formula & symmetry & method & density of states within about 0.2 eV of the Fermi level [states/eV per atom] \\
\hline
CaCu5-type SrCu$_5$ & P6/mmm, #191 & DFT (PBEsol) & 0.480 \\